DFT results

Co2RuSi3Ti3 (space group Amm2) | MACE-MPA-0 (machine-learned potential) | enthalpy of formation: -0.81 eV/atom
rock-salt CTa (space group Fm-3m), uniaxial strain ∥ [110]: +0.8% | MGGAC | DOS within ~0.2 eV of EF: 0.294 states/eV per atom | avg. Fermi velocity vF: 10.20 10⁵ m/s